According to vdW-DF-cx, the (010) Rh2B surface (Pnma) (thickness t = 7.5 Å) (remark: doubtful: it includes the strain energy of another functional's geometry) has a specific surface energy of 2.51 J/m2.
At the HSE06 level, the (100) NiAgCu2 surface (I4/mmm) (thickness t = 3.7 Å) (remark: doubtful: it includes the strain energy of another functional's geometry) shows a specific surface energy of 1.22 J/m2.